{"compound": "orthorhombic ordered ZnS₀.₂₅Te₀.₇₅", "space_group": "No. 25", "method": "PBEsol", "Debye temperature from elastic constants [K]": 244.6}
{"compound": "monoclinic BAl₅P₆", "space_group": "No. 8", "method": "PET-OMAD-S (machine-learned potential)", "Debye temperature from elastic constants [K]": 545.5}